According to r2SCAN, RhCo₄ in R-3m, No. 166 has a D(E) averaged from about 0.2 eV below to about 0.2 eV above EF of 0.878 states/eV per atom, a spin polarization around the Fermi energy of -67.12 % and a largest local spin magnetic moment μ_spin of 2.043 μ_B.